Calculated properties

Task: estimate the transition-state theory on r²SCAN+rVV10 result for the reaction In(CH3)2* → InCH3* + CH3* (decomposition of an adsorbed fragment; the group's CH3 moves to a surface Si atom that is three or more bonds from its site, and its In atom bonds to a surface Si atom that is two bonds from its site) at the two atoms of one dimer (Si-In(CH3)2 and Si-CH3) on otherwise adsorbate-free Si(001)-(2×1) (surface supercell of 2.36 nm²) (remark: this method missed its lab check on barriers; the path was followed in a higher electronic state; the surface rearranged as it relaxed).
Answer: log10 of the rate coefficient for crossing the barrier, in s⁻¹, at 400 °C 11.0, log10 of the rate coefficient for crossing the barrier, in s⁻¹, at 600 °C 11.4, log10 of the rate coefficient for crossing the barrier, in s⁻¹, at 800 °C 11.7 and log10 of the rate coefficient for crossing the barrier, in s⁻¹, at 1000 °C 11.8